First-principles data

DFT (PBEsol) run on In3Se2S2 (space group R3m), neutral In vacancy (site 2 of 4), 28-atom cell, from the pure elements finished: formation enthalpy = 0.6 eV
HSE12s run on rhombohedral Ir4SeO7 (space group #148), small pair separation finished: density of electronic states g(E) within roughly 0.4 eV on either side of the Fermi level = 0.496 states/eV per atom
rVV10 run on rhombohedral WSTe (space group #160), free-standing 2D crystal, 4 layers thick finished: cleaving energy = 0.5 J m⁻²
r²SCAN+D3(BJ) run on monoclinic SiGeS4 (space group #4) finished: cell volume per atom = 24 Å^3/atom
DFT (PBEsol) run on ScNbO4 (space group Pnc2), Ge substituting for Nb, 1 in 8 finished: energy of substitution = 6.0 eV
DFT (PBEsol) run on trigonal CsAgZrF6 (space group #149), neutral argon interstitial, 27-atom cell, μi = μi(pure element) finished: formation enthalpy = 0.3 eV
DFT (PBEsol) run on CaAgAsO4 (space group I-4), (100) surface, 5.6 Å film finished: electron affinity (EA) = 3.7 eV
hybrid DFT (HSE06) run on monoclinic Ca6AuZn5 (space group #12), aluminum dopant on a zinc site (next to 8 Ca), 1/15 substitution finished: density of electronic states g(E) within roughly 0.4 eV on either side of the Fermi level = 0.509 states/eV per atom
r²SCAN+rVV10 run on Fe2TiO5 (space group C2/c), Zr substituting for Ti, 1 in 4 finished: computed widest DOS gap near the Fermi level EF = 1.620 eV, computed energy separation between the highest filled and lowest empty states = 1.620 eV; vs experiment: undoped Fe2TiO5 (Cmcm): band gap 2.18 eV
SevenNet-l3i5+D3(BJ) (machine-learned potential) run on trigonal Sn4S3Se5 (space group #156), iodine dopant on a selenium site (site 2 of 5), 1/15 substitution finished: energy of substitution = -0.4 eV
DFT (PBEsol) run on hexagonal LiIO3, (10-10)-oriented surface, d_slab = 14.0 Å finished: specific surface energy = 0.5 J m⁻²
DFT (PBEsol) run on cubic ScPdNiGa (space group #216), neutral nickel on the palladium site, 32-atom cell, μi = μi(pure element) finished: formation enthalpy = 0.5 eV